{"formula": "vacant O site near the boundary between non-crystalline HfO2 and non-crystalline Al2O3", "case": "1.9 Å from interface 1 in a-HfO2, coordinated by 3 Hf", "xc": "DFT-HSE06", "remark": "one site in one model; a metastable level; the glass itself may hold the carrier; the defect moves or rebonds away from this site; a lower structure may be missing; this method missed its lab check", "transition level above valence band of amorphous HfO2 (+2/+1) [eV]": 5.55, "transition level below conduction band of amorphous HfO2 (+2/+1) [eV]": 0.00, "transition level above valence band of amorphous Al2O3 (+2/+1) [eV]": 5.71, "transition level below conduction band of amorphous Al2O3 (+2/+1) [eV]": -0.28}
{"formula": "N-decorated O vacancy near the interface of amorphous HfO2 on amorphous SiO2", "case": "d_int = 1.2 Å (in a-HfO2, from interface #1)", "xc": "DFT-r2SCAN", "remark": "one site in one model; a metastable level in HSE06; the same calculation in HSE06 missed its lab check", "transition level above valence band of amorphous HfO2 (0/-1) [eV]": 1.21}